First-principles data

| Formula | Symmetry | System | Theory | Remark | Work function [eV] |
|---|---|---|---|---|---|
| CsSmS2 | R-3m | (11-20) surface, 4.2 Å film | DFT (PBEsol) | - | 4.11 |
| Y3PdZn3Ge2 | P-62m | (10-10) surface, 5.9 Å film | DFT (PBEsol) | - | 3.17 |
| In<sub>2</sub>MnTeO<sub>8</sub>(1 0 0) surface | Cmmm, No. 65 | 9.9 Å film | DFT (PBEsol) | - | 7.33 |
| Y<sub>3</sub>Co(0 0 1) surface | Pnma, No. 62 | 9.3 Å film | BEEF-vdW | - | 3.47 |
| AuInSb(11-20) surface | P3m1, No. 156 | 8.1 Å film | r2SCAN meta-GGA | doubtful | 4.51 |
| HfZr<sub>5</sub>Ru<sub>4</sub>(1 1 0) surface | P4/mmm, No. 123 | 9.1 Å film | HSE06 hybrid DFT | - | 4.13 |
| Mg<sub>2</sub>Sn<sub>5</sub>(1 0 0) surface | P4/mbm, No. 127 | 10.4 Å film | DFT (PBEsol) | - | 4.07 |
| Co<sub>2</sub>AlGe<sub>2</sub> | - | (0001) thin film, about 9 Å thick (on the ordered crystal's own axes), with Ga for the outermost Ge | rVV10 | - | 4.90 |
| Sc<sub>3</sub>Ru<sub>2</sub>Al(1 0 1) surface | P4/mmm, No. 123 | 12.3 Å film | r2SCAN meta-GGA | - | 3.73 |
| WCr | Imma | (001) surface, 12.8 Å film | DFT (PBEsol) | - | 4.92 |
| NbTi2Sn2S10 | C2/m | sheet, 1 layer | DFT-LDA | - | 6.08 |
| SrMgAg<sub>2</sub>Zn<sub>2</sub>(11-20) surface | P-3m1, No. 164 | 9.0 Å film | BEEF-vdW | - | 3.76 |
| MgZrZn<sub>2</sub>(1 1 0) surface | Fm-3m, No. 225 | 20.7 Å film | DFT-LDA | - | 4.51 |
| Ti<sub>2</sub>CoZn(1 1 0) surface | P4/mmm, No. 123 | 10.6 Å film | r2SCAN meta-GGA | - | 4.28 |
| Ca<sub>3</sub>MgIn<sub>4</sub>(1 1 0) surface | P4/mmm, No. 123 | 13.1 Å film | r2SCAN meta-GGA | doubtful: the cell's symmetry or starting geometry may have kept it from a lower structure | 3.37 |
| MgLa<sub>3</sub>Y<sub>2</sub>(1 0 1) surface | P4/mmm, No. 123 | 10.6 Å film | DFT (PBEsol) | - | 3.08 |
| LaBr<sub>2</sub> | R3m, No. 160 | ultrathin sheet, 2 layers | rev-vdW-DF2 | - | 4.25 |
| Si<sub>4</sub>C<sub>3</sub>Ge(0 1 0) surface | Pmn2<sub>1</sub>, No. 31 | 11.5 Å film | DFT (PBEsol) | - | 4.48 |
| Mn3Co2 | C2/c | (001) surface, 5.8 Å film | optPBE-vdW | doubtful | 4.72 |
| Cr<sub>3</sub>Pd<sub>2</sub>(1 1 0) surface | I4/mmm, No. 139 | 5.9 Å film | r²SCAN+SOC | doubtful: the cells may be in different spin or electronic states, so their differences needn't come from the stated change | 4.49 |
| La<sub>6</sub>NiSn<sub>2</sub>(1 1 1) surface | Fm-3m, No. 225 | 5.9 Å film | SG4 | - | 2.65 |
| Rh<sub>2</sub>CoAl | - | (11-20) thin film, about 8 Å thick, with Ga for the outermost Al | r2SCAN meta-GGA | doubtful | 4.50 |
| TaRh(0 0 1) surface | P4/nmm, No. 129 | 11.9 Å film | r2SCAN meta-GGA | - | 3.68 |
| Pb<sub>6</sub>S<sub>5</sub>(1 1 0) surface | C2/m, No. 12 | 5.9 Å film | DFT (PBEsol) | - | 3.16 |